Q: What does MEAM (force field) give for Ni6CoFe [R-3m, #166]?
A: The single-crystal elastic constant C11 is 309.5 GPa, the single-crystal elastic constant C12 is 147.6 GPa, the single-crystal elastic constant C13 is 83.24 GPa, the single-crystal elastic constant C33 is 371.0 GPa and the single-crystal elastic constant C44 is 20.72 GPa.

Task: estimate the WC result for geikielite (magnesium titanate).
Answer: calculated energy gap 3.60 eV
In experiments on it, the band gap is 3.7 eV (geikielite).

Q: What does LDA give for SnFe4Ge7 [Amm2, #38] (+1% (100) biaxial strain)?
A: The density of states within about 0.4 eV of the Fermi energy is 0.543 states/eV per atom, the spin polarisation in the vicinity of the Fermi level is -24.97 % and the largest local magnetic moment (spin contribution) is 1.519 μB.

Q: What does PBEsol give for SnPbSeTe [P4/mmm, #123] (under 2 GPa pressure)?
A: The atomic volume is 29.0 Å3/atom.

Q: What does PBE+D3 give for Cd2BaSb2 [Cmc21, #36] (fixed BaCa2Sb2 cell) (remark: doubtful)?
A: The density of states within about 0.2 eV of the Fermi energy is 0.052 states/eV per atom.

Task: estimate the BLYP result for In2Co3Te2 [R-3m, #166] (magnetic ordering: ferromagnetic).
Answer: calculated energy gap 0.00 eV

Task: estimate the PBEsol result for HgCdTe2 [P-4m2, #115].
Answer: crystallographic density Dx 6.853 g/cm^3, ⟨dNN⟩ 2.815 Å, lattice parameter along the a axis 4.604 Å, c-axis length 6.495 Å and avg. NN distance at the Te site (4 neighbors) 2.817 Å

Task: estimate the PBE result for TaZrBa2O6 [P4/mmm, #123] (uniaxial [100] strain of +1%).
Answer: atomic volume 14.7 Å3/atom

Task: estimate the PBE+D3(BJ) result for HfTi4Se10 [P-3m1] (-1.2% biaxial strain in the (0001) plane).
Answer: (0001) out-of-plane strain 0.551 %

Q: What does PBE give for MoHfN2 [P-3m1, #164] (+1% (11-20) biaxial strain)?
A: The density of states within about 0.2 eV of the Fermi energy is 0.282 states/eV per atom, the energy relative to the unstrained structure is 4.253 meV/atom and the average in-plane normal stress (+ tensile, − compressive) is 6.209 GPa.

Q: What does SevenNet-0 (machine-learned potential) give for cubic niobium monocarbide?
A: The aggregate compressional wave velocity VP is 7.905 km/s, the polycrystalline transverse sound velocity is 4.220 km/s and the ΘD (elastic) is 623.1 K.
When it is measured, the Debye temperature is 742 K (from elastic constants, per gram-atom of alloy).

Task: estimate the SevenNet-0 (machine-learned potential) result for Ga4PAs3 [Cm, #8].
Answer: E_f -0.37 eV/atom